gallium arsenide (GaAs), O_As–Be_Ga center, charge -1, spin 1/2, about Cs symmetry, nucleus: As with 4 Ga at 2.46 Å, 6.21 Å from the atom with the most spin, mean of 2 alike / PBEsol on HSE06 geometries (remark: this charge is never the stable one; the isotropic part lacks core polarization; in a test radical the isotropic part was over 25% off the all-electron value) / ⁷⁵As isotropic hyperfine coupling constant a_iso: 65.0 MHz / b(⁷⁵As) (anisotropic hf term, A∥ = a + 2b): 4.94 MHz